Compound, Symmetry, Case, Method, Remark, Result
ordered Hf0.5Zr0.5O2, Pc, "oxygen divacancy, on the O site with 2 Hf + 2 Zr neighbours at a mean 2.19 Å and the O site with 2 Hf + 2 Zr neighbours at a mean 2.19 Å, net spin 1 μB at charge -1 and 0 μB at charge -2, metastable configuration at charge -2", DD-r2SCAN, one charge is never the lowest (negative U); the host also self-traps holes; such values missed their lab check, PL band width W(0 K) for hole capture by the -2 state 0.43 eV
4H-silicon carbide, -, "substitutional palladium impurity at the silicon site, 4H polytype, charge -2, spin 1, on the hexagonal site of Si, about C3v symmetry, nucleus: Si with 4 C at 1.83 to 1.90 Å, 3.07 Å from the atom with the most spin, mean of 6 alike", DD-PBE0 on HSE06 geometries, the ground state is unsure; the isotropic part lacks core polarization, isotropic part of the ²⁹Si hyperfine tensor 1.03 MHz; anisotropic ²⁹Si hyperfine constant b (A∥ = a + 2b) -0.26 MHz
slab of Si(111) whose top-layer atoms are each capped with one H, -, "etch step (*Si)3Si(CH3) + HCl(g) → (*Si)2SiCl(CH3) + *SiH (HCl breaking the Si-Si back bond), computational cell spanning 1.15 nm² in the surface plane", HSE06-D3(BJ)//r2SCAN+rVV10 with a CCSD(T) cluster correction, not checked against measurements, adsorption energy of the pre-reaction complex (negative if exothermic) -0.15 eV; ΔE_rxn from isolated reactants to product 0.28 eV
alpha-gallium(III) nitride, -, "defect pair of a substitutional zinc impurity at the gallium site and a nitrogen monovacancy, charge +1, spin 1/2, about Cs symmetry, nucleus: Ga with 3 N at 1.90 Å, with the most spin, mean of 2 alike", HSE06, this charge is never the stable one; the isotropic part lacks core polarization, "isotropic hf interaction constant a of ⁶⁹Ga 144 MHz; b(⁶⁹Ga) (axial hf term, A∥ = a + 2b) 34.0 MHz"
cleavage of tmeda* into CH3N(CH2)CH2CH2N(CH3)CH3* and H* over Co/Si-terminated CoSi2(110), -, tmeda: tetramethylethylenediamine, optB88-vdW//rev-vdW-DF2, not checked against measurements, reaction energy at infinite separation of the adsorbed species 0.02 eV
CCHCHCO/Ir(100), -, -, optB88-vdW//rev-vdW-DF2, the same calculation in rev-vdW-DF2 missed its lab check, "reaction energy to form it from the gases CH4, H2O and H2 3.82 eV"
amorphous In-Ga-Zn oxide (In:Ga:Zn = 1:3:6), -, "O atom (bonded to 1 In, 1 Ga and 2 Zn; 2.84 Å from the defect) at interstitial H (charge -1; as H on metal; nearest metals Zn at 1.7 Å, Zn at 1.7 Å, Ga at 2.9 Å, Zn at 3.1 Å and Ga at 3.4 Å)", LAK on r2SCAN geometries, such values missed their lab check; a learned potential made the glass; usually not the lowest form at this charge, C_Q (e²qQ/h) of ¹⁷O -2.63 MHz
wurtzite-type GaN with beryllium substituted on 8.33% and titanium on 8.33% of the cation sites, -, "zero external stress, single Ga40Be4Ti4N48 SQS cell, concerted ferroelectric switching via layered hexagonal geometry", r2SCAN, not checked against measurements, "ferroelectric switching energy barrier 378.1 meV per formula unit; energy offset of the reversed-polarization state from the starting state, without dopant migration -1.9 meV per formula unit; c-axis spontaneous polarization, half the polarization change on switching 133.7 μC cm⁻²"
C on O's site with added H near the interface of amorphous Al2O3 on bixbyite In2O3(001), -, 6.2 Å into the bixbyite In2O3 from interface 1, HSE06, one site in one model, net spin polarization N↑ − N↓ in charge state -1 0.00 μB
the reaction PCH3* → CH3* + P* on Al/Cu-terminated θ-CuAl2(101), -, -, harmonic transition-state theory on rev-vdW-DF2, this method missed its lab check on barriers, "log10 k_fwd (s⁻¹) at 200 °C 1.4; log10 k_fwd (s⁻¹) at 300 °C 3.3; log10 k_fwd (s⁻¹) at 400 °C 4.7; common logarithm of the rate constant of the back reaction in s⁻¹ per site, at 300 °C and unit coverages 1.4"
"aq. H2O2 oxidation of Si(OH)3-Ge(GeH3)3 (Si-Ge bond, SiGe cluster model)", -, "explicit solvation by 3 extra waters, 1 molar etchant, oxidation in more than one elementary step", ωB97M-V/SMD//B3LYP-D4, this method missed its lab check; ωB97M-V's barriers for Ge and SiGe are far above those from measured etch rates, Gibbs energy of activation at 25 °C taken as the largest increase from the reactants or any preceding minimum 87.5 kJ/mol; log10 of the reaction rate per bond in 1/s from the Eyring equation at 25 °C with 1 M etchant -2.5; log10 of the dilute-limit bimolecular TST rate constant per bond in M⁻¹ s⁻¹ at 25 °C -2.5
dicobalt hexacarbonyl tert-butylacetylene adsorbed on α-cristobalite SiO2(101) with 4.9 F per nm², -, "coverage 0.61 per nm², intact", RPBE-D3//r2SCAN+rVV10, not checked against measurements, adsorbate binding energy Eb (more negative = stronger binding) -0.62 eV
the aqueous cleavage of the Hf-O bond of Hf(OH)F2-OHf(OH)3 (a cluster model of HfO2) by H3PO4, -, "3 further explicit waters, etchant at 1 mol/L, a path on which the metal first binds the new group", ωB97M-V/C-PCM//B3LYP-D4, "this method missed its lab check; no saddle was found, so a constrained structure stands in for it; in ωB97M-V/SMD it lies below a neighboring minimum, so is no barrier from that side; includes the metal's uptake of water; the metal may hold too few waters; forms with a further bridge, which can be much lower, were left out", Gibbs free energy of TS3 (Hf-O bond cleavage) relative to the separated reactants at 25 °C -137.1 kJ/mol
cubic Mo (molybdenum), Im-3m, "Cl_Mo + N_i defect complex, supercell with 108 lattice sites", r2SCAN, "not checked against measurements; the interaction reaches far, so further shells and periodic images may matter", E_bind for the most energetically favourable geometry found (positive if bound) 1.306 eV
"orthorhombic ZrO2 (Pbcn, nonpolar) doped with 6.25 cation% La and 3.12 anion% Cl", -, "fully relaxed, single Zr30La2O62Cl2 SQS", r2SCAN, not checked against measurements, "min(apc, bpc, cpc) 5.086 Å; median of the three pseudocubic lattice parameters 5.268 Å; largest of the three pseudocubic cell lengths 5.648 Å"
"hydrogen interstitial defect in a-In-Y-O, In/Y = 5/1", -, "+1 charge state, OH with O bonded to In×3 (2.12/2.28/2.28 Å), d(H···O) = 2.09 Å to the next O", r2SCAN, a learned potential made the glass; this method's wavenumbers just missed their lab check, harmonic ν(O-H) 3444 1/cm; r(O–H) 0.981 Å; QTAIM charge of H 0.59 e
slab of Ge(110) whose top-layer atoms are each capped with one H, -, "etch step (*Ge)(*GeH)2GeCl + H2O(g) → (*Ge)(*GeH)GeCl(OH) + *GeH2 (H2O breaking the Ge-Ge chain bond), computational cell spanning 1.36 nm² in the surface plane", transition-state theory on HSE06-D3(BJ)//r2SCAN+rVV10, r2SCAN+rVV10 missed its lab check on barriers, common logarithm of the rate in s⁻¹ per empty site for crossing the barrier from the gas at 1 Torr and 25 °C -36.7; common logarithm of the rate in s⁻¹ per empty site for crossing the barrier from the gas at 1 Torr and 250 °C -19.9; common logarithm of the rate in s⁻¹ per empty site for crossing the barrier from the gas at 1 Torr and 600 °C -10.8; log10 of the rate constant in s⁻¹ for reaction from the adsorbed state at 25 °C -31.2; log10 of the rate constant in s⁻¹ for reaction from the adsorbed state at 250 °C -13.4
OH on As's site in free-standing monolayer arsenene (buckled honeycomb), -, -, HSE06, "such sites, shapes and spins missed their lab check", "M_tot (spin only, q = +1) 1 μB; M_tot (spin only, q = 0) 0.0 μB; M_tot (spin only, q = -1) 1 μB"
reaction Ti(N(CH3)2)3(Cp)* → Ti(N(CH3)2)3* + (Cp)* on Si-terminated C54-TiSi2(111) precovered with 3.3 N(CH3)2 per nm², -, 1.82 nm² of surface per periodic cell, rev-vdW-DF2, this method missed its lab check on clean surfaces' barriers, barrier height from the adsorbed reactant to the transition state 2.41 eV; transition-state energy referenced to the vapor-phase reactant 1.71 eV
near-interface V_O–Cl defect in the o-Hf0.5Zr0.5O2(100)/a-Al2O3 stack, -, "a-Al2O3 side of interface 1, d = 0.7 Å", r2SCAN, one site in one model; not checked against measurements, "Cl binding energy at fixed charge state q = +1 (free-atom reference, positive = bound) 3.07 eV; binding energy (positive if bound) relative to a free Cl atom (Fermi level at the CBM of orthorhombic Hf0.5Zr0.5O2) 2.66 eV"
bare TiN(100), -, "one impact of a neutral 35 eV Ar atom, incident along the normal, aimed at a point 0.1 Å from the highest Ti atom, on a line that passes 0.10 Å from Ti 0.2 Å below the top and 0.10 Å from N 2.2 Å below the top, slab at 0 K, at the moment of the greatest force on the projectile", PBEsol on r2SCAN geometries, "not checked against measurements; one trajectory, not a mean", potential energy relative to the slab at rest and the projectile at infinity 20.50 eV
hafnon (hafnium orthosilicate), -, "substitutional antimony impurity at the hafnium site, spin state with total moment 0 μB for defect charge +1 and 1 μB for defect charge 0", HISS + one-dimensional multiphonon theory with HSE06 coupling, "one charge is never the lowest (negative U); from an extrapolated curve; other routes probably dominate; such values missed their lab check badly, and real capture can be far faster", "σn (direct multiphonon, 300 K, q = +1) 3e-23 cm²"
a-Ga-Zn-O (cation ratio Ga:Zn = 2:1), -, "Zn atom (bonded to 4 O; 3.89 Å from the defect) at interstitial H (charge -1; as H on metal; nearest metals Ga at 1.6 Å, Zn at 1.9 Å, Ga at 3.0 Å, Ga at 3.3 Å and Ga at 3.6 Å)", LAK on r2SCAN geometries, "such values missed their lab check; a learned potential made the glass; usually not the lowest form at this charge; includes a lasting rearrangement of the glass; the sign means little, as η is near 1", QCC C_Q for Zn-67 13.0 MHz
amorphous In2O3, -, "O atom (bonded to 3 In; to 4 In without the defect; 2.77 Å from the defect) at interstitial H (charge -1; as a hydroxyl; nearest metals In at 2.5 Å, In at 2.7 Å, In at 2.8 Å, In at 2.9 Å and In at 2.9 Å)", r2SCAN, "such values missed their lab check; a learned potential made the glass; it may ionize in a larger cell; metals trap two of the electrons, and in HSE06 such forms are almost never as stable as charge +1; includes a lasting rearrangement of the glass", C_Q (e²qQ/h) of ¹⁷O 5.16 MHz; electric-field-gradient (EFG) asymmetry η 0.10